We ran MS1 on a neutral In-on-Cu antisite defect in lithium copper indium sulfide (LiCuIn₂S₄) in I4̄ (40-atom cell, from the pure elements) (remark: doubtful: it includes the strain energy of another functional's geometry) and found that its E_f is 1.7 eV. When neutral interstitial B in hafnium titanium niobium nitride (HfTi₄NbN₆) in Pm (24-atom cell, from the pure elements) is calculated with rev-vdW-DF2 (remark: doubtful: it includes the strain energy of another functional's geometry), the E_f is 5.7 eV.